DFT results

According to r2SCAN+rVV10, a neutral Ga atom on Si's site in clean Si(001)-(2×1) surface with Sb as the topmost atomic layer (2.36 nm² surface cell) (remark: includes a rearrangement of the surface) has a mean length of the Ga atom's bonds to the host (in the third atomic layer (under a dimer row)) of 2.38 Å.